Q: What does HSE06 + SOC give for the junction between AlₓGa₁₋ₓAs (x = 0.3125) and In₀.₁₂₅Ga₀.₈₇₅As₀.₈₇₅P₀.₁₂₅, coherently strained to (001)-oriented In₀.₁₂₅Al₀.₈₇₅As?
A: The conduction-band offset (In₀.₁₂₅Ga₀.₈₇₅As₀.₈₇₅P₀.₁₂₅ minus Al₀.₃₁₂₅Ga₀.₆₈₇₅As) is -0.306 eV, the valence-band offset (Al₀.₃₁₂₅Ga₀.₆₈₇₅As minus In₀.₁₂₅Ga₀.₈₇₅As₀.₈₇₅P₀.₁₂₅) is -0.138 eV, the theoretical energy gap of Al₀.₃₁₂₅Ga₀.₆₈₇₅As is 1.56 eV and the theoretical energy gap of In₀.₁₂₅Ga₀.₈₇₅As₀.₈₇₅P₀.₁₂₅ is 1.12 eV.

Q: What does HSE06 + SOC give for the junction between Si and Si₀.₅₆₂₅Ge₀.₃₁₂₅Sn₀.₁₂₅, coherently strained to (001)-oriented Si₀.₇₅Ge₀.₂₅?
A: The conduction-band offset (Si₀.₅₆₂₅Ge₀.₃₁₂₅Sn₀.₁₂₅ minus Si) is 0.240 eV, the valence-band offset (Si minus Si₀.₅₆₂₅Ge₀.₃₁₂₅Sn₀.₁₂₅) is -0.630 eV, the theoretical energy gap of Si is 0.961 eV and the theoretical energy gap of Si₀.₅₆₂₅Ge₀.₃₁₂₅Sn₀.₁₂₅ is 0.572 eV.